1. vacant Si site near the SiO2/4H-SiC interface, SiO2 on both polar faces, depth 0.7 Å in the 4H-SiC, SiO2 on Si-face (0001), interface 1: HISS (remark: one site in one model; shallow levels aren't counted; the defect moves or rebonds away from this site; includes a wider rearrangement of the stack; its rebonding leaves an atom further out short of a bond; a broken-symmetry spin state) stable charge with the Fermi level at the VBM of 4H-SiC 2 e, stable charge with the Fermi level at the CBM of 4H-SiC -3 e